Q: What does HSE06 on r2SCAN geometries give for an O atom (bonded to 2 In and 1 Ga at 1.81 to 2.18 Å) in a-InGaZnO (In:Ga:Zn = 2:1:2) (defect-free, melt-quenched sample 5) (remark: such values missed their lab check; a learned potential made the glass)?
A: The C_Q (e²qQ/h) of ¹⁷O is 4.95 MHz.

Task: estimate the r2SCAN-D4//ωB97X-D3(BJ) result for gaseous MoF5(hmds) (name: (bis(trimethylsilyl)amido)pentafluoromolybdenum) (remark: not checked against measurements).
Answer: ionization energy without geometry relaxation 9.52 eV, vertical EA 2.40 eV, AEA 3.15 eV and first VDE of the corresponding monoanion 3.48 eV

Q: What does DD-r2SCAN give for Be_C–As_C in cubic diamond (C) (global-minimum configuration found for each charge state)?
A: The (0/+1) thermodynamic transition level above the valence band edge is 1.69 eV, the pressure derivative of the (+1/0) level position above the valence-band maximum is 12 meV/GPa and the pressure coefficient of EC − ε(+1/0) is -7 meV/GPa.

Q: What does rev-vdW-DF2 give for an ordered monolayer of the alcohol C18H38O (R-OH → RO* + ½ H2, R = octadecyl) on adsorbate-free Au(111) surface (remark: this kind of calculation missed its lab check; without the herringbone reconstruction)?
A: The most stable coverage by energy per molecule (among 3.92, 4.58 and 5.49) is 4.58 molecules/nm².

Task: estimate the r2SCAN+rVV10 result for a Cl atom (bonded to Al of the surface) of reacted SiH2Cl2 (split into ClH2Si (on Al and F) and Cl (on Al)) on AlN(0001) surface with three F atoms per four surface Al atoms (areal coverage of 1.00 per square nanometer) (remark: the slab has an unscreened polarization field; other products may be lower).
Answer: adsorbate–substrate bond distance d(Cl–Al) 2.12 Å and z − z(top heavy atom of the adsorbate-free surface) 0.4 Å

Task: estimate the DD-r2SCAN result for V_O–P_Si in zircon (ZrSiO4) (global-minimum configuration found for each charge state) (remark: the supercell may bias an open shell's anisotropy; not checked against measurements).
Answer: lowest principal value of the force dipole tensor at defect charge q = 0 (positive when it dilates the crystal) -4.0 eV, intermediate principal elastic dipole component, charge 0 (sign convention: positive = expansive) -0.5 eV and largest principal value of the elastic dipole tensor in charge state 0 (positive for lattice expansion) 1.1 eV

Q: What does rev-vdW-DF2 give for the transition state for diffusion of N into the Ru(10-10) surface (the most weakly bound atom of an adsorbed layer of 10.1 N atoms/nm² (7 per cell), with the others left on the surface, between its most stable site on the surface and that up to 2.15 Å deep) (remark: the saddle leads to a state with another adatom moved)?
A: The N z-coordinate relative to the top atoms of the clean slab (positive towards vacuum) is -0.33 Å, the shortest N–Ru distance is 1.90 Å, the distance from N to its nearest N neighbor in the adlayer is 3.13 Å and the q_Bader(N) is -0.95 e.

Q: What does HSE06 hybrid DFT give for O vacancy close to the Ge(001)/GeO2 interface (0.4 Å deep in the a-GeO2 layer measured from interface 1, bonded to 2 Ge) (remark: one site in one model; not converged with the cell's size; this method missed its lab check)?
A: The effective U for charge state +1 is -0.25 eV.

Task: estimate the HSE06 at r2SCAN's lattice result for the point defect O_i in B1 MgO (0 charge state, D3d symmetry).
Answer: length of the defect's O-O bond 1.398 Å

Q: What does RPBE ΔSCF on r2SCAN+rVV10 geometries give for a surface Cu atom (bonded to 9 Cu, and to La of the adsorbate; level with the adsorbate-free surface's top heavy atom; one of 4 alike) beside reacted LaCp3 (split into C10H10La (on Cu) and C5H5 (on Cu)) on bare Cu(111) slab (areal coverage of 1.14 per square nanometer) (remark: its lab check passed, but had no case like this; other products may be lower)?
A: The binding energy of the Cu 2p3/2 photoemission line (zero at the Fermi level, calibrated using one measured line) is 932.63 eV and the Cu 2p3/2 BE shift from the substrate signal is -0.18 eV.

Task: estimate the harmonic transition-state theory on rev-vdW-DF2 result for the decomposition of surface-bound HCOOH to surface-bound CHOH and O on Mo(110) with 1.7 coadsorbed C6H6 per nm² (supercell area of 1.75 nm²) (remark: this method missed its lab check on clean surfaces' barriers; the barrier may be too high, as the path starts above the reactants' lowest state).
Answer: decadic logarithm of the forward rate coefficient in s⁻¹ at 200 °C 9.1, decadic logarithm of the forward rate coefficient in s⁻¹ at 300 °C 10.0, decadic logarithm of the forward rate coefficient in s⁻¹ at 400 °C 10.5 and log10 of the backward rate constant in site⁻¹ s⁻¹ at 300 °C and unit coverages -0.5

Task: estimate the PBEsol on HSE06 geometries result for Cl on O's site next to Y on Al's site in α-Al2O3 (space group R-3c) (charge +2, spin 1/2, about C1 symmetry, nucleus: O with 4 Al at 1.87 to 2.01 Å, 2.47 Å from the atom with the most spin).
Answer: ¹⁷O Fermi contact term -7.98 MHz, electron–nuclear dipolar coupling constant T for ¹⁷O (A∥ = A_iso + 2T) -19.9 MHz and Voronoi spin population of the atom 0.122 electrons

Q: What does ωB97M-V/SMD//B3LYP-D4 give for the first transition state of HF-mediated Si-O bond cleavage in water for Si(CH3)F2-OSiH3, a cluster representing low-k organosilicate glass (OSG) (3 further explicit waters, etchant at 1 mol/L, associative path; at this point: Si-F forms and 2 H transfers)?
A: The Si(central)–O(leaving) Wiberg index is 0.72, the IAO partial charge of the central Si is 1.91 e, the intrinsic atomic orbital (IAO) charge of the departing oxygen is -1.00 e and the forming-bond Si–F Wiberg index is 0.19.

Task: estimate the harmonic transition-state theory on RPBE//rev-vdW-DF2 result for the reaction CH2N* → HCN* + H* on Co/Si-terminated CoSi2(110).
Answer: decadic logarithm of the forward rate coefficient in s⁻¹ at 200 °C 1.7, decadic logarithm of the forward rate coefficient in s⁻¹ at 300 °C 3.7, decadic logarithm of the forward rate coefficient in s⁻¹ at 400 °C 5.0 and log10 of the backward rate constant in site⁻¹ s⁻¹ at 300 °C and unit coverages 8.2

Task: estimate the rev-vdW-DF2 result for dissociation of adsorbed Al(N(CH3)2)(CH3) into adsorbed Al(CH3) and adsorbed N(CH3)2 on Al-terminated D023-ZrAl3(110).
Answer: aluminum-nitrogen distance in the activated complex (bond being broken) 3.08 Å, magnitude of the imaginary vibrational wavenumber at the saddle point, slab kept rigid 115 cm⁻¹, net Bader charge of the adsorbate at the transition state -0.81 e and zero-point energy contribution to the forward activation barrier -0.04 eV

Q: What does rev-vdW-DF2 with spin-orbit coupling give for 2L WSSe (SeWS–SWSe, AbA BcB stacking) (in-plane lattice strained -4% along both axes, site letters run upward, cations lowercase and anions uppercase) (remark: not checked against measurements)?
A: The K-point valence band edge referenced to the upper vacuum level is -4.940 eV, the layer 1 contribution to the VBM (layers counted from the bottom) is 0.00 %, the layer 2 contribution to the VBM (layers counted from the bottom) is 100 %, the EC − E_vac,top at 0.53 of the Γ→K path is -3.869 eV, the layer-resolved CBM weight (layer 1, numbered bottom to top) is 60 % and the layer-resolved CBM weight (layer 2, numbered bottom to top) is 40 %.

Task: estimate the r2SCAN ΔSCF on r2SCAN+rVV10 geometries result for a C atom (in CH3; bonded to 3 H, and to Ti of the surface) of the adsorbed product of the step InMe3 → InMe2* + Me* on clean (100) surface of TiN (areal coverage of 0.86 per square nanometer) (remark: not checked against measurements; the product may have lower forms).
Answer: EB(C 1s) + Φ(adsorbate-free surface) − EB(C 1s, C bonded to 3 H and In in gas-phase InMe3) -3.71 eV, initial-state part of the C 1s shift (relative to C bonded to 3 H and In in gaseous InMe3, after adding the adsorbate-free surface's work function) -1.59 eV and final-state (screening) part of the C 1s shift (relative to C bonded to 3 H and In in gaseous InMe3, after adding the adsorbate-free surface's work function) -2.12 eV

Task: estimate the spin-polarized r2SCAN+rVV10 on geometries relaxed without spin result for a metal–ferroelectric–metal stack (P4mm PbTiO3 (001) film, IrO2 (110) electrodes with O termination, short-circuited) (11 cation planes thick, ending in TiO2, rutile IrO2 strained to fit the film, abrupt single-domain model) (remark: the same calculation in r2SCAN+rVV10 missed its lab check; an electrode reconstructed; a band edge is near the Fermi level in r2SCAN+rVV10, so carriers may spill into the film; includes any change in the interface's bonding).
Answer: ΔφBn on switching P from pointing toward the electrode to pointing away from it 0.49 eV

Q: What does HSE06 on r2SCAN geometries give for a Ga atom (bonded to 4 O; 3.61 Å from the defect) at interstitial H (charge -1; as H on metal; nearest metals Zn at 1.6 Å, Ga at 1.7 Å, Ga at 3.0 Å, Ga at 3.1 Å and Ga at 3.6 Å) in amorphous gallium zinc oxide with an atomic Ga:Zn ratio of 5:1 (remark: such values missed their lab check; a learned potential made the glass; usually not the lowest form at this charge)?
A: The ⁷¹Ga quadrupole coupling constant (C_Q) is -26.3 MHz.

Task: estimate the GGA-PBEsol result for the band of the wag of NH2 bonded to two Hf (2 modes per cell) at the reacting site after the step N-H* + HfCl4 → N-HfCl3* + HCl on monoclinic HfO2(001) after amination, bearing bridging NH2 at 3.8 nm⁻² and bridging OH at 3.8 nm⁻² (1.1 nm² surface cell) (remark: not checked against measurements; the product may have lower forms).
Answer: IR band intensity per simulation cell (electric field along the surface normal) 12 km/mol

Task: estimate the r2SCAN meta-GGA result for an O vacancy near the interface of SiO2 on Si0.5Ge0.5(001) strained to Si (2.0 Å into the amorphous SiO2 from interface 1, total charge 0, reaction: Si-Si + HF → Si-F + H-Si) (remark: one path at one site in one model; an end point may not be fully relaxed; the path dips below its end; the products have a lower arrangement; not checked against measurements).
Answer: energy change of the reaction (products minus reactants) -0.62 eV

Task: estimate the r2SCAN meta-GGA result for substitutional Mg on the In site at the In-core 30° Shockley partial in cubic indium phosphide (InP) (space group F-43m) (Burgers vector 1/6⟨112⟩, line along ⟨110⟩, glide plane (111), core structure: glide set, with its core atoms paired along the line, one defect per 16.7 Å of line).
Answer: nearest-neighbour distance of Mg in the bulk, charge state -1 2.53 Å and Löwdin charge of Mg in the bulk, charge state -1 1.43 e

Task: estimate the HSE06 hybrid DFT result for V_O–Y_Ge in α-quartz GeO2 (charge 0, spin 1/2, about C1 symmetry, nucleus: Ge with 3 O at 1.77 to 1.82 Å, with the most spin) (remark: this charge is never the stable one; the isotropic part lacks core polarization).
Answer: germanium-73 hyperfine tensor eigenvalue closest to zero -682 MHz, principal HFCC A(⁷³Ge), intermediate in magnitude -682 MHz and principal component of A(⁷³Ge) with the largest absolute value -745 MHz

Q: What does rev-vdW-DF2 give for *CHCO → *CHC + *O over Ir(100) (remark: this method missed its lab check)?
A: The ETS − EIS, with the adsorbed reactant as initial state is 1.57 eV.